DFT results

C$_{6}$H$_{4}$ClN$_{3}$ (space group #43)
functional: rVV10
orientationally averaged effective hole mass (harmonic average): 3.830 mₑ

CmPt$_{2}$ (space group #227), +1% axial strain in the [111] direction
functional: HSE
magnetization M: 2.37 μB/atom

Nb3P2 (space group P4/mbm)
functional: DFT-LDA
remark: doubtful: it includes the strain energy of another functional's geometry
E$_{f}$: -0.86 eV/atom

LaFBr2 (space group R3m), on the lattice of LaFI2
functional: rev-vdW-DF2
remark: doubtful
CBM effective mass: 2.92 mₑ

Cu$_{5}$Co$_{2}$Ni$_{5}$ (space group #12)
functional: HSE
remark: doubtful: it includes the strain energy of another functional's geometry
E$_{f}$: 0.04 eV/atom

In$_{2}$SnN (space group #194)
functional: vdW-DF3-opt2
density of states within about 0.2 eV of the Fermi energy: 0.462 states/eV per atom

SrAuO$_{2}$ (space group #12), -1% axial strain in the [010] direction
functional: evGW@r²SCAN
calculated E$_{g}$^dir: 3.953 eV

Cd$_{3}$Zn$_{5}$S$_{4}$Se$_{4}$ (space group #156), pressurized to 4 GPa
functional: GLLB-SC
calculated band gap E$_{g}$: 1.83 eV